Computed values

Formula; Space group; Method; Remark; Result
Sr2PAt; R-3m; r2SCAN+rVV10 shifted to the HSE06 gap; -; "refractive index at 589 nm (E ⊥ c) 2.62; c-axis refractive index at 589 nm 2.59"
Pd2CuAu; P4/mmm; r2SCAN; -; "Pd 4d orbital occupancy per atom 9.4; DOS-weighted average of E − EF over occupied Pd 4d states -2.26 eV; Cu 3d orbital occupancy per atom 9.8; DOS-weighted average of E − EF over occupied Cu 3d states -2.07 eV; Au 5d orbital occupancy per atom 9.7; DOS-weighted average of E − EF over occupied Au 5d states -4.07 eV"
Cu₃SbF₁₂; Im3̄m; r2SCAN; -; maximum integrated spin magnetization within an atomic sphere 0.87 μB
La₃Zn₂Al₉; Immm; r2SCAN; -; "interband ε2 at 0.5 eV 88; interband ε2 at 0.75 eV 53; interband ε2 at 1 eV 47; interband ε2 at 1.25 eV 41; interband ε2 at 1.5 eV 33; interband ε2 at 2 eV 28"
Mn₄B₃; Pnma; r2SCAN; -; g(EF) 0.42 per eV per atom
C₃₀H₂₆Cu₃N₄O₁₀; P1̄; r2SCAN+rVV10; -; "C44 4.0 GPa; C55 8.7 GPa; C66 3.5 GPa; C14 -2.5 GPa; C15 4.6 GPa; C16 -3.6 GPa"
Cs₂TlScBr₆; R3̄; r2SCAN+rVV10; -; "minimum scandium–bromine bond distance d_min 2.65 Å; minimum thallium–bromine bond distance d_min 3.17 Å; minimum cesium–bromine bond distance d_min 3.65 Å"
Hf₂FeCoIr₂Al₂; P4̄m2; r2SCAN; -; "Hf 5d orbital occupancy per atom 3.1; DOS-weighted average of E − EF over occupied Hf 5d states -3.37 eV; Fe 3d orbital occupancy per atom 7.0; DOS-weighted average of E − EF over occupied Fe 3d states -1.63 eV; Co 3d orbital occupancy per atom 7.9; DOS-weighted average of E − EF over occupied Co 3d states -2.21 eV"
Ba3MnFe2O8; P-3m1; r2SCAN+U; -; "convex hull distance ΔE_hull 81 meV/atom; crystallographic density Dx 5.65 g/cm³"
C13H9BCl3N; P-1; r2SCAN+rVV10; -; "C11 33.0 GPa; C12 8.9 GPa; C13 6.7 GPa; C22 15.4 GPa; C23 9.4 GPa; C33 22.8 GPa"
InSnSbSe; R3m; HSE06; -; calculated energy gap including spin-orbit interaction 0.00 eV
BaLaAgTe₃; P2₁/m; r2SCAN+rVV10; -; "density of states effective mass for electrons 0.81 m0; Nc at 300 K 1.8e+19 per cm³; energy offset of the second conduction band from the first 0.43 eV; hole mass 0.93 m0; valence-band density-of-states effective mass 1.8 m0; effective density of states in the valence band at 300 K 6.1e+19 per cm³"
La₃RhO₇; Cmcm; r2SCAN; -; μ_0M_s 0.15 T
Ca₃La₃YS₈; R3̄m; r2SCAN+rVV10; metallic, and in good metals electrons carry most of the heat; "bulk/shear modulus ratio 1.68; P-wave velocity VP 5.43 km/s; shear-wave speed cs 3.13 km/s; average speed of sound 3.47 km/s; Debye temperature θD 352 K; minimum lattice thermal conductivity 0.75 W/(m K)"
SrEu2SbI3; P4/mmm; r2SCAN+rVV10; -; "magnitude of ms(Eu) with SOC 6.89 μB; total spin moment (SOC included) 13.95 μB per formula unit"
Sr2GeSbAs; P21/m; r2SCAN+rVV10; -; "average Bader volume of Sr 21.3 Å³; average Bader volume of Ge 26.7 Å³; average Bader volume of Sb 49.8 Å³; average Bader volume of As 38.3 Å³"